Relaxed structures from a DFT study of these cases:
- Nb in place of one Al atom in the top plane of the Al/Co-terminated CoAl(110) surface
- Nb in place of one Al atom 2.1 Å below the Al/Co-terminated CoAl(110) surface
- Nb in place of one Al atom 4.1 Å below the Al/Co-terminated CoAl(110) surface

They can include metastable forms, forms that only their symmetry keeps from distorting, and reference structures, such as a clean host or a free molecule. Many lattices were held, and may come from another functional. Learned potentials proposed many of the starting structures, and made any amorphous part.

A slab (35 Al, 36 Co and 1 Nb atoms), relaxed in rev-vdW-DF2 with the first 24 atoms held:
72
Lattice="8.509 0 0 -2.8363 8.0223 0 0 0 23.5" pbc="T T F"
Al 0 0 5.5
Co 6.145 0.669 5.5
Al 3.782 1.337 5.5
Co 1.418 2.006 5.5
Al -0.945 2.674 5.5
Co 5.2 3.343 5.5
Al 2.836 4.011 5.5
Co 0.473 4.68 5.5
Al -1.891 5.348 5.5
Co 4.255 6.017 5.5
Al 1.891 6.685 5.5
Co -0.473 7.354 5.5
Co 4.255 0 7.506
Al 1.891 0.669 7.506
Co -0.473 1.337 7.506
Al 5.673 2.006 7.506
Co 3.309 2.674 7.506
Al 0.945 3.343 7.506
Co -1.418 4.011 7.506
Al 4.727 4.68 7.506
Co 2.364 5.348 7.506
Al 0 6.017 7.506
Co -2.364 6.685 7.506
Al 3.782 7.354 7.506
Al 0 0.001 9.503
Co 6.145 0.67 9.515
Al 3.782 1.337 9.507
Co 1.418 2.006 9.514
Al -0.946 2.674 9.507
Co 5.201 3.341 9.515
Al 2.837 4.01 9.503
Co 0.473 4.679 9.513
Al -1.89 5.347 9.503
Co 4.255 6.017 9.506
Al 1.89 6.686 9.503
Co -0.473 7.355 9.513
Co 4.26 0.001 11.514
Al 1.893 0.67 11.525
Co 8.032 1.334 11.512
Al 5.673 2.006 11.535
Co 3.313 2.677 11.512
Al 0.943 3.342 11.525
Co 7.085 4.01 11.514
Al 4.724 4.687 11.517
Co 2.363 5.348 11.501
Al 0 6.017 11.524
Co -2.363 6.686 11.501
Al 3.785 7.346 11.517
Co 6.148 0.667 13.548
Al 3.775 1.337 13.529
Co 1.418 2.006 13.515
Al -0.939 2.674 13.529
Co 5.198 3.345 13.548
Al 2.826 4.023 13.517
Co 0.465 4.677 13.513
Al -1.893 5.364 13.52
Co 4.255 6.017 13.515
Al 1.893 6.669 13.52
Co -0.465 7.356 13.513
Al -2.826 8.011 13.517
Co 8.037 1.297 15.442
Co 3.308 2.715 15.442
Co 7.053 4.032 15.44
Co 2.349 5.335 15.449
Co -2.349 6.698 15.449
Co 1.456 8.001 15.44
Al 1.927 0.67 15.663
Nb 5.672 2.006 15.676
Al 0.909 3.341 15.663
Al 4.712 4.719 15.721
Al 0 6.017 15.672
Al 3.797 7.314 15.721

A slab (35 Al, 36 Co and 1 Nb atoms), relaxed in rev-vdW-DF2 with the first 24 atoms held:
72
Lattice="8.509 0 0 -2.8363 8.0223 0 0 0 23.5" pbc="T T F"
Al 0 0 5.5
Co 6.145 0.669 5.5
Al 3.782 1.337 5.5
Co 1.418 2.006 5.5
Al -0.945 2.674 5.5
Co 5.2 3.343 5.5
Al 2.836 4.011 5.5
Co 0.473 4.68 5.5
Al -1.891 5.348 5.5
Co 4.255 6.017 5.5
Al 1.891 6.685 5.5
Co -0.473 7.354 5.5
Co 4.255 0 7.506
Al 1.891 0.669 7.506
Co -0.473 1.337 7.506
Al 5.673 2.006 7.506
Co 3.309 2.674 7.506
Al 0.945 3.343 7.506
Co -1.418 4.011 7.506
Al 4.727 4.68 7.506
Co 2.364 5.348 7.506
Al 0 6.017 7.506
Co -2.364 6.685 7.506
Al 3.782 7.354 7.506
Al 0 0 9.505
Co 6.146 0.669 9.513
Al 3.783 1.333 9.498
Co 1.42 2.005 9.514
Al -0.945 2.675 9.507
Co 5.2 3.341 9.514
Al 2.836 4.011 9.507
Co 0.473 4.681 9.514
Al -1.891 5.347 9.507
Co 4.253 6.018 9.514
Al 1.889 6.689 9.498
Co -0.474 7.353 9.513
Co 4.255 0 11.506
Al 1.893 0.665 11.527
Co -0.471 1.335 11.511
Al 5.677 2.003 11.527
Co 3.315 2.663 11.509
Al 0.941 3.34 11.524
Co -1.418 4.011 11.518
Al 4.732 4.682 11.524
Co 2.358 5.36 11.509
Al -0.004 6.02 11.527
Co -2.365 6.688 11.511
Al 3.78 7.357 11.527
Al 0 0 13.533
Co 6.156 0.673 13.515
Al 3.794 1.31 13.547
Co 1.412 1.985 13.532
Al -0.929 2.667 13.54
Co 5.226 3.334 13.532
Co 0.447 4.688 13.532
Al 6.602 5.356 13.54
Co 4.261 6.037 13.532
Al 1.879 6.713 13.547
Co -0.483 7.349 13.515
Nb 2.836 4.011 13.635
Co 4.254 0 15.479
Co -0.46 1.333 15.455
Co 3.328 2.633 15.527
Co -1.418 4.011 15.452
Co 2.344 5.39 15.527
Co 6.132 6.69 15.454
Al 1.885 0.645 15.694
Al 5.7 1.993 15.693
Al 0.926 3.335 15.731
Al 4.746 4.687 15.732
Al -0.028 6.03 15.692
Al 3.788 7.378 15.694

A slab (35 Al, 36 Co and 1 Nb atoms), relaxed in rev-vdW-DF2 with the first 24 atoms held:
72
Lattice="8.509 0 0 -2.8363 8.0223 0 0 0 23.5" pbc="T T F"
Al 0 0 5.5
Co 6.145 0.669 5.5
Al 3.782 1.337 5.5
Co 1.418 2.006 5.5
Al -0.945 2.674 5.5
Co 5.2 3.343 5.5
Al 2.836 4.011 5.5
Co 0.473 4.68 5.5
Al -1.891 5.348 5.5
Co 4.255 6.017 5.5
Al 1.891 6.685 5.5
Co -0.473 7.354 5.5
Co 4.255 0 7.506
Al 1.891 0.669 7.506
Co -0.473 1.337 7.506
Al 5.673 2.006 7.506
Co 3.309 2.674 7.506
Al 0.945 3.343 7.506
Co -1.418 4.011 7.506
Al 4.727 4.68 7.506
Co 2.364 5.348 7.506
Al 0 6.017 7.506
Co -2.364 6.685 7.506
Al 3.782 7.354 7.506
Al 8.502 0.003 9.51
Co 6.146 0.672 9.522
Al 3.783 1.342 9.51
Co 1.418 2.006 9.516
Al 7.562 2.669 9.51
Co 5.2 3.339 9.522
Al 2.843 4.008 9.51
Co 0.478 4.669 9.514
Al 6.602 5.342 9.497
Co 4.255 6.017 9.526
Al 1.907 6.692 9.497
Co -0.478 7.365 9.514
Co 4.26 0.02 11.533
Al 1.879 0.699 11.55
Co 8.028 1.334 11.528
Al 5.673 2.006 11.543
Co 3.317 2.677 11.528
Al 0.958 3.313 11.55
Co 7.085 3.991 11.533
Al 4.74 4.672 11.543
Co 2.386 5.34 11.533
Co 6.123 6.694 11.533
Al 3.769 7.361 11.543
Nb 0 6.017 11.568
Co 6.144 0.674 13.532
Co 1.418 2.006 13.549
Co 5.202 3.338 13.532
Co 4.255 6.017 13.528
Al 8.498 0.006 13.566
Al 3.783 1.346 13.566
Al 7.563 2.665 13.567
Al 2.848 4.006 13.566
Co 0.48 4.665 13.567
Al 6.597 5.34 13.592
Al 1.912 6.693 13.592
Co -0.48 7.369 13.567
Co 4.245 0.009 15.486
Co 8.035 1.336 15.483
Co 3.311 2.675 15.482
Co -1.408 4.003 15.486
Co 2.366 5.337 15.486
Co -2.365 6.696 15.486
Al 1.884 0.687 15.734
Al 5.673 2.006 15.692
Al 0.953 3.325 15.734
Al 4.732 4.678 15.69
Al 0.001 6.018 15.72
Al 3.778 7.355 15.69
